Within r²SCAN, an In atom (bonded to 5 O at 2.02 to 2.24 Å) in a-InGaZnO4 (low density, 5.24 g/cc) (pristine, quenched model 3) (remark: such values missed their lab check, which had only other elements; a learned potential made the glass) is found to have a ¹¹⁵In NQCC (C_Q) of -194 MHz and an electric field gradient asymmetry parameter of 0.43.